Simulation summary

Formula & Space group & Method & Remark & Enthalpy of formation [eV/atom] \\
\hline
monoclinic ordered W0.25Mo0.75S2 & Cm & vdW-DF-C09 & doubtful: it includes the strain energy of another functional's geometry & -1.2 \\
monoclinic KNa7Mn2O6 & C2/m & PBE+U & - & -1.6 \\
monoclinic Hf2PtNiSi4 & Pm & LDA & - & -0.6 \\
PbCdTe2 & Pmn21 & PBEsol & doubtful: it includes the strain energy of another functional's geometry & -0.2 \\